Calculated properties

Crystal & Symmetry & System & Theory & Remark & Substitution energy [eV] \\
\hline
ZnIn2SiO6 & R-3 & Sn substituting for Si, 1 in 4 & r2SCAN & doubtful & 3.69 \\
Ge$_4$STe$_3$ & Cm & Sb$_{Te}$ (site 1 of 4), 1/12 substitution & LAK & doubtful: it includes the strain energy of another functional's geometry & 0.58 \\
CdRb$_2$Ge & Cmcm & P$_{Ge}$, 1/8 substitution & PBEsol & doubtful & -0.55 \\
Bi$_2$Sr$_5$O$_2$ & P4/mmm & S$_{O}$, 1/8 substitution & optB88-vdW & doubtful: it includes the strain energy of another functional's geometry & 1.90 \\
NbW3Se8 & Pmm2 & I substituting for Se (site 2 of 4), 1 in 16 & HSE06+D3(BJ) & doubtful: it includes the strain energy of another functional's geometry & 0.91 \\
delta-Al$_3$Pd$_2$ & P-3m1 & Cu$_{Pd}$, 1/18 substitution & r2SCAN & - & 1.37 \\
Al$_2$InSc$_3$N$_6$ & Pm & Ti$_{Sc}$ (site 2 of 3), 1/6 substitution & MACE-MPA-0 (machine-learned potential) & - & 0.72 \\
delafossite CuLaO$_2$ & R-3m & W$_{Cu}$, 1/8 substitution & r2SCAN & doubtful: the run may have ended in a false, metastable or unconverged electronic or spin state & 3.19 \\
InSc$_2$Y$_3$N$_6$ & C2 & Ca$_{Y}$ (site 1 of 3), 1/9 substitution & r2SCAN & - & 2.84 \\
ZnCd$_3$Se$_3$Te & R3m & Cl$_{Te}$, 1/4 substitution & PET-MAD-S 1.6 (machine-learned potential) & - & -0.49 \\
Ir$_7$Ti$_4$Si$_6$ & Im-3m & vanadium-on-titanium substitution, 1/8 substitution & r2SCAN & - & 0.92 \\
gamma-Nb4N3 & I4/mmm & Co substituting for Nb (5-fold site), 1 in 20 & r²SCAN+rVV10 & - & 2.21 \\